DFT results

1. Na3LiI4 (space group R-3m), (10-10) surface, 3.9 Å film: GGA-PBE ⟨d_NN⟩ 2.870 angstrom, distance between the top and bottom atomic planes of the slab 3.670 angstrom, shortest nearest-neighbor distance 2.556 angstrom
2. PtPdSe2S2 (space group Pc), nanosheet, layer number N = 1: rev-vdW-DF2 ⟨d_NN⟩ 2.305 angstrom, thickness d from the bottommost to the topmost atom 5.419 angstrom, lattice parameter along the a axis 5.591 angstrom, b-axis length 5.722 angstrom
3. TiSi2, (001) film, about 8 Å thick, with V for the outermost Ti: LDA ⟨d_NN⟩ 2.441 angstrom, thickness d from the bottommost to the topmost atom 6.402 angstrom, substituent–host nearest-neighbor distance in the film 2.389 angstrom
4. chalcopyrite CuAlSe2 (space group I-42d), (110) surface plane, 4.0 Å thick film: GGA-PBE ⟨d_NN⟩ 2.356 angstrom, distance between the top and bottom atomic planes of the slab 2.918 angstrom, shortest nearest-neighbor distance 2.338 angstrom
5. ScCd3, slab cut parallel to the (0001) plane, ~7 Å thick, outermost Cd replaced by Mg: GGA-PBE ⟨d_NN⟩ 3.074 angstrom, thickness d from the bottommost to the topmost atom 5.200 angstrom, substituent–host nearest-neighbor distance in the film 3.159 angstrom
6. TiVO4 (space group P-42_1m), (100) surface plane, 4.6 Å thick film: GGA-PBEsol ⟨d_NN⟩ 1.795 angstrom, distance between the top and bottom atomic planes of the slab 4.254 angstrom, shortest nearest-neighbor distance 1.770 angstrom
7. Fe2CoPd (space group P4/mmm), (110) surface plane, 5.7 Å thick film: GGA-PBEsol ⟨d_NN⟩ 2.429 angstrom, distance between the top and bottom atomic planes of the slab 3.872 angstrom, shortest nearest-neighbor distance 2.337 angstrom
8. Cd (space group Fm-3m), (001) surface, 11.3 Å film: GGA-PBE ⟨d_NN⟩ 3.185 angstrom, distance between the top and bottom atomic planes of the slab 9.326 angstrom, shortest nearest-neighbor distance 3.182 angstrom